[r²SCAN] (21-34) twin grain boundary in hcp hafnium: minimum Hf–Hf separation = 2.76 Å